| Crystal | Space group | System | Method | E_strained − E_unstrained [meV per atom] | Direction-averaged in-plane stress σ_ip (positive for tension) [GPa] |
|---|---|---|---|---|---|
| TlAsF6 | R-3, no. 148 | (11-20) plane strained biaxially by +1.5% | r²SCAN | 0.817 | 0.548 |
| K2Na2OSe | P4mm | +1.6% biaxial strain in the (100) plane, other dimensions held | vdW-DF-cx | 2.148 | 0.981 |